First-principles data

Compound & Space group & Method & Result \\
\hline
Y₂Mg & P4/mmm, #123 & DFT (r2SCAN) & mean Bader charge (Y) 0.58 e; mean Bader charge (Mg) -0.99 e \\
Ba₃Pd₂In₉ & Immm, #71 & DFT (r2SCAN) & interband ε2 (0.5 eV) 70; interband ε2 (0.75 eV) 53; interband ε2 (1 eV) 41; interband ε2 (1.25 eV) 32; interband ε2 (1.5 eV) 24; interband ε2 (2 eV) 19 \\